Relaxed structures from a DFT study of the ligand transfer F* + HBr → Br* + HF, which hands Br to a top Ca atom (originally bonded to 7 F) on CaF2(111)

They can include metastable forms and reference structures, such as a clean host or a free molecule. Learned potentials proposed many of the starting structures, and made any amorphous part.

A slab (BrCa36F72H), relaxed in r2SCAN+rVV10 with the first 24 atoms held:
110
Lattice="13.2681 0 0 6.634 11.4905 0 0 0 25" pbc="T T F"
F -0.001 0 6.001
F 6.634 0 6
F 3.317 1.915 6
F 9.951 1.915 6.002
F 6.633 3.83 6.001
F 13.267 3.83 6.002
F 3.317 5.744 6
F 9.951 5.745 6
F 6.634 7.66 6.001
F 13.268 7.66 6.001
F 9.951 9.575 6.001
F 16.585 9.576 6.002
Ca 2.211 -0.001 6.802
Ca 8.845 0 6.802
Ca 5.528 1.914 6.802
Ca 12.162 1.915 6.802
Ca 2.211 3.83 6.802
Ca 8.845 3.83 6.802
Ca 5.528 5.745 6.802
Ca 12.162 5.745 6.802
Ca 8.845 7.66 6.802
Ca 15.479 7.66 6.802
Ca 5.528 9.575 6.802
Ca 12.162 9.575 6.802
F 4.428 0.004 7.587
F 11.063 0.004 7.604
F 7.731 1.915 7.59
F 14.363 1.91 7.601
F 4.42 3.832 7.585
F 11.062 3.825 7.587
F 7.741 5.746 7.593
F 14.38 5.75 7.59
F 11.055 7.66 7.594
F 17.684 7.658 7.586
F 7.745 9.57 7.595
F 14.373 9.575 7.585
F 8.857 0.001 9.129
F 5.512 1.93 9.143
F 2.206 3.818 9.128
F 8.845 3.828 9.13
F 5.525 5.742 9.126
F 12.165 5.744 9.128
F 8.85 7.654 9.141
F 15.475 7.682 9.143
F 5.527 9.572 9.129
F 12.167 9.579 9.127
F 8.847 11.489 9.132
F 12.169 1.903 9.155
Ca 4.424 0.013 9.911
Ca 7.737 1.921 9.915
Ca 4.408 3.836 9.919
Ca 11.06 3.824 9.907
Ca 7.742 5.748 9.931
Ca 14.371 5.748 9.914
Ca 11.055 7.66 9.931
Ca 17.68 7.665 9.911
Ca 7.758 9.547 9.923
Ca 14.374 9.589 9.92
Ca 11.078 0.006 9.954
Ca 14.353 1.898 9.955
F 6.646 0.009 10.688
F 3.258 1.916 10.743
F 9.938 1.903 10.711
F 13.287 3.835 10.708
F 6.634 3.855 10.722
F 9.96 5.733 10.703
F 16.573 5.739 10.689
F 6.602 7.648 10.7
F 13.245 7.67 10.719
F 9.979 9.598 10.7
F 16.613 9.624 10.745
F 6.673 11.415 10.739
F 4.476 0.045 12.223
F 7.715 1.933 12.237
F 4.406 3.826 12.236
F 11.069 3.81 12.199
F 14.37 5.773 12.234
F 17.63 7.636 12.223
F 14.382 9.591 12.234
F 7.777 5.805 12.278
F 10.989 7.66 12.278
F 7.835 9.413 12.284
F 11.165 0.119 12.361
F 14.216 1.881 12.358
Ca 6.649 0.029 13.032
Ca 9.9 1.945 13.049
Ca 6.616 3.843 13.049
Ca 13.268 3.891 13.048
Ca 16.553 5.748 13.033
Ca 6.525 7.6 13.039
Ca 13.265 7.681 13.049
Ca 10.059 9.643 13.042
Ca 3.304 1.935 13.058
Ca 10.002 5.655 13.051
Ca 16.572 9.593 13.059
Ca 6.751 11.282 13.087
F 8.842 0.02 13.811
F 5.518 1.938 13.844
F 8.818 3.821 13.798
F 15.464 3.844 13.81
F 5.473 5.715 13.81
F 12.186 5.765 13.8
F 15.463 7.677 13.836
F 5.49 9.483 13.754
F 12.218 9.611 13.813
F 8.943 11.479 13.753
F 11.863 2.434 14.233
H 12.422 1.459 14.885
Br 8.852 7.653 14.886
F 12.907 0.611 15.17

A slab (BrCa36F72H), relaxed in r2SCAN+rVV10 with the first 24 atoms held:
110
Lattice="13.2681 0 0 6.634 11.4905 0 0 0 25" pbc="T T F"
F -0.001 0 6.001
F 6.634 0 6
F 3.317 1.915 6
F 9.951 1.915 6.002
F 6.633 3.83 6.001
F 13.267 3.83 6.002
F 3.317 5.744 6
F 9.951 5.745 6
F 6.634 7.66 6.001
F 13.268 7.66 6.001
F 9.951 9.575 6.001
F 16.585 9.576 6.002
Ca 2.211 -0.001 6.802
Ca 8.845 0 6.802
Ca 5.528 1.914 6.802
Ca 12.162 1.915 6.802
Ca 2.211 3.83 6.802
Ca 8.845 3.83 6.802
Ca 5.528 5.745 6.802
Ca 12.162 5.745 6.802
Ca 8.845 7.66 6.802
Ca 15.479 7.66 6.802
Ca 5.528 9.575 6.802
Ca 12.162 9.575 6.802
F 4.429 0.001 7.601
F 1.11 1.912 7.587
F 7.741 1.917 7.585
F 4.424 3.831 7.586
F 11.06 3.826 7.586
F 14.375 5.74 7.588
F 7.743 5.753 7.596
F 11.051 7.661 7.598
F 17.682 7.661 7.589
F 7.737 9.57 7.599
F 14.366 9.578 7.6
F 17.69 11.489 7.585
F 8.844 -0.001 9.13
F 5.537 1.93 9.135
F 12.177 1.895 9.131
F 2.221 3.814 9.134
F 8.847 3.838 9.124
F 12.162 5.749 9.13
F 5.526 5.75 9.129
F 15.453 7.669 9.136
F 12.157 9.571 9.149
F 18.783 9.574 9.137
F 8.856 11.482 9.132
F 8.846 7.664 9.152
Ca 4.445 0.001 9.938
Ca 1.12 1.898 9.92
Ca 7.75 1.932 9.912
Ca 4.429 3.836 9.918
Ca 11.069 3.818 9.905
Ca 14.369 5.737 9.912
Ca 7.743 5.761 9.934
Ca 11.044 7.655 9.938
Ca 17.664 7.663 9.912
Ca 7.739 9.565 9.934
Ca 14.348 9.587 9.947
Ca 17.69 11.483 9.918
F 6.652 0.034 10.712
F 3.345 1.885 10.728
F 9.961 1.913 10.686
F 13.279 3.816 10.687
F 6.65 3.869 10.722
F 9.963 5.712 10.708
F 16.572 5.75 10.686
F 6.593 7.663 10.71
F 13.244 7.651 10.739
F 9.954 9.603 10.728
F 16.537 9.581 10.727
F 6.659 11.459 10.722
F 1.12 1.905 12.236
F 7.776 1.969 12.232
F 11.099 3.791 12.23
F 4.409 3.856 12.22
F 14.372 5.715 12.233
F 17.624 7.665 12.238
F 17.714 11.489 12.22
F 7.784 5.842 12.288
F 10.959 7.644 12.274
F 7.762 9.488 12.295
F 14.263 9.6 12.326
F 11.149 11.449 12.332
Ca 3.344 1.932 13.049
Ca 9.996 1.909 13.026
Ca 13.299 3.788 13.032
Ca 6.652 3.891 13.046
Ca 16.557 5.733 13.031
Ca 16.537 9.586 13.048
Ca 6.721 0.15 13.092
Ca 10.008 5.646 13.052
Ca 13.249 7.591 13.053
Ca 6.499 7.665 13.053
Ca 9.951 9.632 13.058
Ca 6.638 11.469 13.05
F 2.219 0.026 13.79
F 8.918 0.039 13.785
F 12.191 1.891 13.836
F 5.542 2.026 13.782
F 2.219 3.817 13.836
F 8.872 3.806 13.802
F 5.477 5.747 13.804
F 12.192 5.684 13.809
F 15.443 7.646 13.819
F 18.736 9.588 13.807
F 12.026 9.295 14.056
Br 8.805 7.634 14.899
H 12.524 10.188 14.973
F 12.969 11 15.328

A slab (BrCa36F71), relaxed in r2SCAN+rVV10 with the first 24 atoms held:
108
Lattice="13.2681 0 0 6.634 11.4905 0 0 0 25" pbc="T T F"
F -0.001 0 6.001
F 6.634 0 6
F 3.317 1.915 6
F 9.951 1.915 6.002
F 6.633 3.83 6.001
F 13.267 3.83 6.002
F 3.317 5.744 6
F 9.951 5.745 6
F 6.634 7.66 6.001
F 13.268 7.66 6.001
F 9.951 9.575 6.001
F 16.585 9.576 6.002
Ca 2.211 -0.001 6.802
Ca 8.845 0 6.802
Ca 5.528 1.914 6.802
Ca 12.162 1.915 6.802
Ca 2.211 3.83 6.802
Ca 8.845 3.83 6.802
Ca 5.528 5.745 6.802
Ca 12.162 5.745 6.802
Ca 8.845 7.66 6.802
Ca 15.479 7.66 6.802
Ca 5.528 9.575 6.802
Ca 12.162 9.575 6.802
F 4.425 0.005 7.59
F 1.107 1.913 7.589
F 7.74 1.916 7.588
F 4.423 3.831 7.589
F 11.059 3.825 7.591
F 14.372 5.745 7.588
F 7.743 5.75 7.6
F 11.05 7.66 7.6
F 17.684 7.66 7.59
F 7.743 9.569 7.6
F 14.371 9.575 7.588
F 17.691 11.488 7.589
F 8.845 0 9.13
F 5.537 1.931 9.136
F 12.172 1.899 9.136
F 2.211 3.83 9.13
F 8.845 3.834 9.133
F 5.532 5.747 9.133
F 12.158 5.747 9.133
F 15.46 7.66 9.136
F 5.532 9.572 9.133
F 12.158 9.573 9.133
F 8.846 11.485 9.133
F 8.845 7.66 9.156
Ca 4.429 0.011 9.913
Ca 1.111 1.908 9.92
Ca 7.745 1.922 9.921
Ca 4.426 3.838 9.92
Ca 11.063 3.818 9.913
Ca 14.364 5.743 9.921
Ca 7.745 5.756 9.943
Ca 11.044 7.66 9.943
Ca 17.677 7.66 9.913
Ca 7.746 9.564 9.942
Ca 14.364 9.577 9.92
Ca 17.694 11.482 9.92
F 6.638 0.005 10.699
F 3.319 1.921 10.699
F 9.954 1.908 10.699
F 13.272 3.824 10.699
F 6.651 3.859 10.735
F 9.966 5.719 10.721
F 16.578 5.744 10.699
F 6.603 7.66 10.722
F 13.234 7.66 10.735
F 9.966 9.602 10.722
F 16.578 9.576 10.699
F 6.651 11.46 10.734
F 4.449 0.045 12.246
F 1.11 1.911 12.241
F 7.745 1.917 12.241
F 4.422 3.836 12.241
F 11.083 3.784 12.246
F 14.368 5.741 12.241
F 17.637 7.66 12.246
F 14.368 9.578 12.241
F 17.691 11.484 12.241
F 7.785 5.824 12.303
F 10.965 7.66 12.303
F 7.785 9.497 12.303
Ca 6.652 0.024 13.037
Ca 3.329 1.943 13.037
Ca 9.963 1.886 13.037
Ca 13.286 3.805 13.037
Ca 16.554 5.741 13.037
Ca 16.554 9.579 13.037
Ca 6.645 3.848 13.058
Ca 10.008 5.646 13.06
Ca 6.519 7.66 13.06
Ca 13.246 7.66 13.057
Ca 10.008 9.674 13.06
Ca 6.645 11.471 13.057
F 2.225 0.042 13.811
F 8.845 -0.001 13.836
F 5.543 1.941 13.839
F 12.177 1.888 13.84
F 2.211 3.83 13.836
F 8.859 3.786 13.811
F 5.484 5.735 13.811
F 12.193 5.711 13.811
F 15.449 7.66 13.839
F 12.193 9.608 13.811
F 18.752 9.585 13.811
Br 8.845 7.66 14.904
